Calculated properties

Crystal	Case	Method	Remark	Energy of the transition state less that on the clean surface, both relative to the gas [eV]
transfer of one iodine atom from CH₃CH₂I* to the surface, leaving C₂H₅*, on Rh(111) initially covered with 1.9 EtCp groups/nm²	slab cell with a surface area of 1.57 nm²	RPBE//rev-vdW-DF2	the clean surface's cell may differ in width	0.04
reaction Ir(cod)(Cp)* → Ir(cod)* + (Cp)* on Ir(111) precovered with 1.2 (Cp) per nm²	1.61 nm² cell, cod: 1,5-cyclooctadiene	RPBE//rev-vdW-DF2	DFT didn't follow the whole path; it binds differently on the clean surface; the clean surface's value is doubtful	0.22
reaction MoH2Cp2* → MoH2(Cp)* + (Cp)* on Mo(110) precovered with 10.3 CO per nm²	slab cell with a surface area of 1.75 nm²	optB88-vdW//rev-vdW-DF2	the same calculation in rev-vdW-DF2 missed its lab check on clean surfaces' barriers; the saddle has no imaginary mode on a rigid slab	2.90
reaction Ru(Me-amd)2(CO)2* → Ru(Me-amd)2(CO)* + CO* on Ru(0001) precovered with 5.0 CH3 per nm²	1.59 nm² cell, Me-amd: N,N'-dimethylacetamidinate	r²SCAN+rVV10//rev-vdW-DF2	the same calculation in rev-vdW-DF2 missed its lab check on clean surfaces' barriers; the clean surface was searched harder than the layer; it binds differently on the clean surface	3.21